According to r2SCAN+rVV10, wz-AlN:Sr,Zr with 25% Sr and 25% Zr as percentages of all cation sites (unstressed, disorder represented by a single Al24Sr12Zr12N48 quasirandom cell) has an effective coordination number of N of 2.9 and a mean bond length around N of 1.966 Å.
According to r2SCAN+rVV10, the reaction GaCl3(g) → GaCl2* + Cl* (dissociative adsorption) at two neighbouring rebonded atoms at a step's foot (bare Si and bare Si) on 2×1-reconstructed Si(001) with rebonded SB steps, otherwise H-terminated (slab model with a 4.73 nm² lateral cell) has a ZPE contribution to the overall reaction energy, from the separated reactants to the product of 0.03 eV.